{"formula": "B2NP(11-20) slab", "sg": "R3m", "case": "8.7 Å film", "xc": "r²SCAN", "EA [eV]": 4.43}
{"formula": "antimony(III) selenide", "sg": "Pnma", "case": "atomically thin sheet, 2 layers", "xc": "PBEsol+D3(BJ)", "EA [eV]": 4.34, "lab value": "Sb2Se3 (Pnma): electron affinity 4.15 eV"}
{"formula": "Cd4S2SeTe(010) slab", "sg": "Cm", "case": "6.4 Å film", "xc": "r²SCAN", "EA [eV]": 3.82}
{"formula": "BO2N", "sg": "Pmm2", "case": "sheet, 1 layer", "xc": "LDA", "remark": "doubtful", "EA [eV]": 7.52}
{"formula": "As2I3P3Sb2", "case": "atomically thin sheet", "xc": "PBEsol", "remark": "doubtful", "EA [eV]": 5.00}
{"formula": "ordered GaSe0.5S0.5", "sg": "R3m", "case": "atomically thin sheet, 2 layers", "xc": "HSE06@PBE", "remark": "doubtful", "EA [eV]": 3.43}
{"formula": "magnesium germanium nitride(11-20) slab", "sg": "P3m1", "case": "12.8 Å film", "xc": "PBE0@PBE", "EA [eV]": 3.34}
{"formula": "osmium diselenide(010) slab", "sg": "Pnnm", "case": "6.0 Å film", "xc": "PW91", "EA [eV]": 4.94}